Simulation summary

At the PBEsol level, Lu2MoO6 (I-42m, no. 121) shows a calculated E_g (direct) of 3.541 eV.
According to r²SCAN, Mg3ZnTe4 (P-43m, no. 215) has a calculated E_g (direct) of 2.415 eV.
At the HISS+SOC level, Ca6HfS8 (Fm-3m, no. 225) shows a calculated E_g (direct) of 3.695 eV.
According to HSE06, Al7P4As2Sb (R3m, no. 160) (lattice parameters set to Ga7P4As2Sb values) has a calculated E_g (direct) of 1.440 eV.
According to HSE06, zinc blende beryllium oxide has a calculated E_g (direct) of 9.483 eV. In the lab, BeO (wurtzite, P63mc) shows a band gap of 10.63 eV (77 K, direct).
At the GFN1-xTB (tight binding) level, Si5C3Ge2 (I-4m2) (+1.6% biaxial strain in the (001) plane, other dimensions held) shows a calculated E_g (direct) of 0.508 eV.
At the r²SCAN level, K3NaSe4O10 (Pm, no. 6) (lattice parameters set to K3NaS4O10 values) shows a calculated E_g (direct) of 2.340 eV.
At the PBEsol level, In5Al2As5P2 (R3m) shows a calculated E_g (direct) of 0.255 eV.
According to HSE06, SrPdH6 (R-3m, no. 166) (-1.5% strain applied along the [0001] axis) has a calculated E_g (direct) of 3.469 eV.
According to HSE06, InGa2Al2As5 (Imm2, no. 44) has a calculated E_g (direct) of 1.647 eV.
At the AK13 level, SrSn3O4 (P-62c, no. 190) shows a calculated E_g (direct) of 2.531 eV.
At the rVV10 level, carbon diselenide (Cmce, no. 64) (under an applied pressure of 3 GPa) shows a calculated E_g (direct) of 1.216 eV.